Computed values

Task: estimate the DD-PBE0 on HSE06 geometries result for a Ge(Mg) center in periclase (magnesia) (charge +1, spin 1/2, about Oh symmetry, nucleus: Mg with 6 O at 2.07 to 2.13 Å, 3.01 Å from the atom with the most spin, mean of 12 alike) (remark: this charge is never the stable one; the isotropic part lacks core polarization).
Answer: ²⁵Mg isotropic hyperfine coupling constant 0.47 MHz and axial component b of the ²⁵Mg hyperfine tensor (A_∥ = A_iso + 2b) -0.08 MHz

Task: estimate the HSE06 result for the Cl(O)-Mg(Al) associate in α-aluminum oxide (charge +1, spin 1/2, about C1 symmetry, nucleus: Mg with 4 O at 1.86 to 2.22 Å and 1 Cl at 2.32 Å, part of the defect, 2.62 Å from the atom with the most spin) (remark: this charge is never the stable one; the isotropic part lacks core polarization).
Answer: ²⁵Mg isotropic hyperfine coupling constant 1.13 MHz and axial component b of the ²⁵Mg hyperfine tensor (A_∥ = A_iso + 2b) -0.20 MHz

Task: estimate the PBEsol on HSE06 geometries result for the As(C)-Mg(C) associate in carbon (Fd-3m, no. 227) (charge 0, spin 1/2, about C3v symmetry, nucleus: Mg with 9 C at 1.82 to 2.19 Å and 1 As at 2.19 Å, part of the defect, 2.19 Å from the atom with the most spin) (remark: the isotropic part lacks core polarization).
Answer: ²⁵Mg isotropic hyperfine coupling constant -38.8 MHz and axial component b of the ²⁵Mg hyperfine tensor (A_∥ = A_iso + 2b) -0.19 MHz

Task: estimate the PBEsol on HSE06 geometries result for Fe on Ga's site next to Mg on Ga's site in beta-Ga2O3 (C2/m) (charge +1, spin 3/2, on the Ga site with 6 O at a mean 2.00 Å and the Ga site with 6 O at a mean 2.00 Å, about C1 symmetry, nucleus: Mg with 6 O at 1.97 to 2.20 Å, part of the defect, 3.08 Å from the atom with the most spin) (remark: the ground state is unsure; the isotropic part lacks core polarization).
Answer: ²⁵Mg isotropic hyperfine coupling constant -0.63 MHz and axial component b of the ²⁵Mg hyperfine tensor (A_∥ = A_iso + 2b) -0.26 MHz

Task: estimate the r2SCAN on HSE06 geometries result for the Mg(Si)-P(Si) associate in β-silicon nitride (charge +1, spin 1, about C1 symmetry, nucleus: Mg with 4 N at 1.91 to 1.98 Å, part of the defect, 1.98 Å from the atom with the most spin) (remark: the isotropic part lacks core polarization).
Answer: ²⁵Mg isotropic hyperfine coupling constant 2.78 MHz and axial component b of the ²⁵Mg hyperfine tensor (A_∥ = A_iso + 2b) 0.07 MHz